Simulation summary

compound & symmetry & case & functional & result \\
\hline
Eu2GeI6 & #162 & - & r²SCAN+rVV10 & exfoliation energy (E_exf) 10.8 meV Å⁻²; layer exfoliation energy (ΔE_exf) 64 meV per atom; exfoliation energy relative to a lower-energy bulk stacking 11.1 meV Å⁻² \\
(11-20)-oriented ScAlCO surface & #186 & outermost layer ScAlCO, subsurface ScAlCO & DFT-r2SCAN & scalar surface stress ½ Tr f (positive if tensile) -0.6 N/m \\